Computed values

N12 run on Pd4 Pt5 Rh1 [#123] finished: electronic density of states near the Fermi level (within about 0.2 eV) = 1.901 states/eV per atom
HSE06 hybrid DFT run on CsCl-type LaTl [#221] finished: electronic density of states near the Fermi level (within about 0.2 eV) = 0.522 states/eV per atom, Fermi-surface average of vF = 4.277 10⁵ m/s
vdW-DF3-opt2 run on TiNb2Ge2 [P4/mbm] finished: electronic density of states near the Fermi level (within about 0.2 eV) = 0.358 states/eV per atom
r2SCAN meta-GGA run on C1 Ge3 [#44] finished: electronic density of states near the Fermi level (within about 0.2 eV) = 0.186 states/eV per atom